* Si3GeO8 [Cmmm]: DFT-PBE density ρ 4.666 g/cc, nearest-neighbor distance averaged over all atoms 1.791 angstrom, lattice parameter a 6.046 angstrom, b 6.098 angstrom, lattice parameter c 5.500 angstrom, mean bond length between the Si site and its 6 nearest neighbours 1.805 angstrom